Computed values

Formula & Case & Theory & Remark & Result \\
\hline
Sc(C$_{2}$H$_{4}$)I$_{2}$(a) → ScI$_{2}$(a) + C$_{2}$H$_{4}$(a), Al$_{3}$Sc(111), Al/Sc termination & - & optB88-vdW//rev-vdW-DF2 & the same calculation in rev-vdW-DF2 missed its lab check & transition-state energy relative to the adsorbed reactant 0.48 eV \\
Cl-passivated 2×1 Si(100) surface with each dimer atom capped by a single Cl & one impact of a neutral 15 eV Ar atom, incident along the normal, aimed at a point 0.1 Å from the highest Si atom, on a line that passes 0.75 Å from Cl 1.9 Å above the top and 0.10 Å from Si at the top, slab at 0 K, depths below the host's highest atom, negative above it & r2SCAN molecular dynamics & one trajectory, not a mean & depth z of the projectile 1.3 fs into the simulation -5.53 Å; depth z of the projectile 8.9 fs into the simulation -4.88 Å; depth z of the projectile 16.6 fs into the simulation -4.23 Å; depth z of the projectile 25.1 fs into the simulation -3.59 Å; depth z of the projectile 29.3 fs into the simulation -3.35 Å; depth z of the projectile 38.8 fs into the simulation -3.04 Å \\